First-principles data

Calculations on La2 P1 S1 in R-3m, No. 166 with r2SCAN+rVV10 yield a bare Drude plasma energy of 4.47 eV, a lowest plasmon frequency of 1.58 eV, a width of the transparent region above the plasmon frequency of 0.55 eV, an α_s (opaque sample) of 55 %, a visible transmittance T_vis at a film thickness of 10 nm of 74 % and a hyperbolic window width of 0.00 eV.
Calculations on B4 La2 Ni5 in C2/m, No. 12 with r2SCAN yield a bare Drude plasma energy of 2.75 eV, a minimum unscreened plasma energy over polarizations of 1.88 eV, a lowest plasmon frequency of 14.43 eV, an α_s (opaque sample) of 47 %, a visible transmittance T_vis at a film thickness of 10 nm of 27 % and a hyperbolic window width of 0.00 eV.
With r2SCAN, we obtain for La2 Mg1 Rh4 Sb3 in P-4m2, No. 115 a bare Drude plasma energy of 2.86 eV, a minimum unscreened plasma energy over polarizations of 1.93 eV, a lowest plasmon frequency of 14.82 eV, an α_s (opaque sample) of 48 %, a visible transmittance T_vis at a film thickness of 10 nm of 28 % and a hyperbolic window width of 0.00 eV.
Calculations on Al1 Mn6 Si1 in P4/mmm, No. 123 with r2SCAN yield a bare Drude plasma energy of 3.27 eV, a minimum unscreened plasma energy over polarizations of 3.19 eV, a lowest plasmon frequency of 18.93 eV, an α_s (opaque sample) of 46 %, a visible transmittance T_vis at a film thickness of 10 nm of 21 % and a hyperbolic window width of 0.00 eV.
Calculations on As2 S3 Sc6 Te1 in C2/m, No. 12 with r2SCAN yield a bare Drude plasma energy of 3.05 eV, a minimum unscreened plasma energy over polarizations of 2.74 eV, a lowest plasmon frequency of 18.27 eV, an α_s (opaque sample) of 55 %, a visible transmittance T_vis at a film thickness of 10 nm of 54 % and a hyperbolic window width of 0.00 eV.
Calculations on Ni1 Pd2 Sc5 in Pbam, No. 55 with r2SCAN yield a bare Drude plasma energy of 2.40 eV, a minimum unscreened plasma energy over polarizations of 1.87 eV, a lowest plasmon frequency of 12.10 eV, a localized surface plasmon resonance quality factor −ε_1/ε_2 at 633 nm of 0.15, an α_s (opaque sample) of 45 % and a visible transmittance T_vis at a film thickness of 10 nm of 34 %.
With r2SCAN+rVV10, we obtain for Al1 Te3 Y4 in Cmmm, No. 65 a bare Drude plasma energy of 3.34 eV, a minimum unscreened plasma energy over polarizations of 3.09 eV, a lowest plasmon frequency of 15.34 eV, an α_s (opaque sample) of 58 %, a visible transmittance T_vis at a film thickness of 10 nm of 50 % and a hyperbolic window width of 0.00 eV.
Calculations on Pd2 Pt2 Sn1 in C2/m, No. 12 with r2SCAN yield a bare Drude plasma energy of 5.56 eV, a minimum unscreened plasma energy over polarizations of 5.32 eV, a lowest plasmon frequency of 21.32 eV, a localized surface plasmon resonance quality factor −ε_1/ε_2 at 633 nm of 0.38, an α_s (opaque sample) of 35 % and a visible transmittance T_vis at a film thickness of 10 nm of 25 %.